DFT results

Zr$_{2}$CuP (Amm2), neutral antisite zirconium on the copper sublattice, 28-atom supercell, referenced to the pure elements by DFT (PBEsol) => E$_{form}$ 1.98 eV
Pb$_{5}$SnSe$_{6}$ (P2/m) by r2SCAN-L => calculated energy gap 0.32 eV
W$_{2}$MoCrN$_{4}$(11-20) surface (P-6m2), d$_{slab}$ = 7.0 Å by MS-B86bl => calculated energy gap 0.00 eV
CdHg$_{3}$Zn$_{4}$Te$_{8}$ (Pmm2), aluminum substituting for mercury (site 2 of 2), 1 of 6 replaced by OFR2 (remark: doubtful: it includes the strain energy of another functional's geometry) => energy of substitution 0.13 eV
La2Zn3GaGe4 (C222), K substituting for La, 1 in 6 by r2SCAN meta-GGA => energy of substitution 1.45 eV
LiSrBi (Pnma) by HSEsol => calculated energy gap 1.06 eV
In$_{2}$Sn$_{5}$(010) surface (Immm), d$_{slab}$ = 11.2 Å by HSE12 => calculated energy gap 0.00 eV
ZrNb$_{2}$N(100) surface (P4/nmm), d$_{slab}$ = 6.6 Å by r2SCAN+SOC => E$_{surf}$ 2.49 J m⁻²
NaRhSe$_{2}$ (R-3m), neutral antisite selenium on the rhodium sublattice, supercell size: 28 atoms by HSE06 hybrid DFT => calculated largest E$_{g}$ near the Fermi energy 1.326 eV, calculated energy gap between occupied and unoccupied states 0.000 eV
Cd$_{4}$Hg$_{2}$S$_{3}$Te$_{3}$ (Cm) by HSE06 hybrid DFT => mean Hg–neighbor distance (4 nearest neighbors) 2.678 Å
Fe3Co2Pd (P4/mmm), (110) surface, 3.8 Å film by PBEsol+SOC => net spin moment 2.12 μB per atom
beta-magnesium molybdate (C2/m), indium substituting for magnesium (site 1 of 2), 1 of 4 replaced by DFT-LDA => M$_{tot}$ per cell 0.926 μ_B, largest atomic spin magnetic moment 0.138 μ_B